formula; space group; method; compression modulus [GPa]
VAg3; Pm-3m; PBE; 94
SnSi3Ge4; P-43m; PET-OMat-S (machine-learned potential); 63
HgZnSeTe; P3m1; PBEsol; 51
LiNa2AgO2; C2/c; MACE-MPA-0 (machine-learned potential); 42
HfZrN2; P-6m2; MACE-MPA-0 (machine-learned potential); 249
beta-MgCl2; -; SevenNet-0+D3(BJ) (machine-learned potential); 19
Ta2NbN3; P-62c; PBE; 299
YGe2TaO8; I-4; PBEsol; 214
CrFeTe2; P-3m1; SevenNet-l3i5 (machine-learned potential); 49
CsRbS3; Cmc21; SevenNet-l3i5 (machine-learned potential); 11
K3GaP2; C2/c; PET-OMat-S (machine-learned potential); 14
MgHfTiO5; C2/m; SevenNet-l3i5+D3(BJ) (machine-learned potential); 156
PdPtTe2; P-3m1; PBEsol; 125
V2TaMoC4; C2/m; PBEsol; 330
In2SbAs; P-4m2; PET-OMat-S (machine-learned potential); 44
FeCo3; C2/c; MACE-MPA-0 (machine-learned potential); 160